First-principles data

In_Hf in ferroelectric orthorhombic hafnium dioxide (charge -2, spin 1/2, about C1 symmetry) was studied in PBEsol on HSE06 geometries (remark: this charge is never the stable one; the electron may be partly the host's own), where its total spin population on the Hf atoms equals 0.18 electrons, its total spin population on the In atoms equals 0.36 electrons and its total spin population on the O atoms equals 0.45 electrons.